DFT results

Crystal  Case  Theory  Remark  Activation energy of the diffusion coefficient [eV]
added carbon atom in amorphous Ti42C17N41  single model, transition state limiting the easiest long-range path, neighbours C (1.36 Å), Ti (2.00 Å), Ti (2.01 Å), Ti (2.22 Å), ZPE not included  PBEsol on rescaled r²SCAN geometries  not checked against measurements; the glass itself settled at a saddle, which makes this unsure; a most stable site has a host atom moved to another place, and a lower one may have been missed; an unconverged hop may be higher; exchange with the host's own atoms wasn't searched, and may be easier; for H in metallic glasses such barriers are mostly above the measured ones; a learned potential made the glass  3.26
an extra B atom in amorphous TiN  in one cell, at the highest saddle of the easiest endless path, with nearby atoms N 1.43, Ti 2.33, Ti 2.36, Ti 2.38, Ti 2.38, Ti 2.76, Ti 2.84 Å away, without zero-point energy  RPBE on rescaled r²SCAN geometries  not checked against measurements; the glass itself settled at a site, which makes this unsure; a most stable site has a host atom moved to another place, and a lower one may have been missed; an unconverged hop may be higher; for H in metallic glasses such barriers are mostly above the measured ones; a learned potential made the glass  1.96
added chlorine atom in amorphous Ru72B28  single cell, highest saddle of the easiest percolating path, local environment Ru(2.16), Ru(2.16), Ru(2.19), Ru(2.67) Å, no ZPE  r²SCAN  not checked against measurements; a most stable site has a host atom moved to another place, and a lower one may have been missed; one hop may have a higher saddle; for H in metallic glasses such barriers are mostly above the measured ones; a learned potential made the glass  2.86
added oxygen atom in amorphous WN  mean over sampled cells, zero-point vibrations neglected  RPBE on rescaled r²SCAN geometries  not checked against measurements; one hop may have a higher saddle; an unconverged hop may be higher; leaves out a cell with no converged saddle; for H in metallic glasses such barriers are mostly above the measured ones; a learned potential made the glass  2.35